{"compound": "adsorbate-free TiN(100) versus a-Si3N4 with coverages of 4.3 NH2 nm⁻² and 4.3 NH nm⁻²", "system": "initial uptake of tricarbonyl(trimethylenemethane)ruthenium after the inhibitor thiophene (100 Pa; a layer with a one-molecule gap in each cell wherever it stays), p_precursor = 10 Pa", "method": "transition-state theory on rev-vdW-DF2//r2SCAN+rVV10 (no better than guessing on published processes)", "remark": "this method missed its lab check on sticking probabilities; first steps on ideal surfaces, not a film's selectivity; one patch of a glass that a learned potential made; the limits are for a further step that takes 1 s or no time; the slab has a lower form; this approach missed its lab check on selectivity", "lower limit of log10 of the uptake rate on TiN(100) over that on Si3N4 at 150 °C": 3.8, "lower limit of log10 of the uptake rate on TiN(100) over that on Si3N4 at 250 °C": 0.6, "lower limit of log10 of the uptake rate on TiN(100) over that on Si3N4 at 350 °C": -1.6, "upper limit of the base-10 logarithm of the uptake rate on TiN(100) relative to Si3N4 at 150 °C": 13.7, "upper limit of the base-10 logarithm of the uptake rate on TiN(100) relative to Si3N4 at 250 °C": 12.0, "upper limit of the base-10 logarithm of the uptake rate on TiN(100) relative to Si3N4 at 350 °C": 9.7}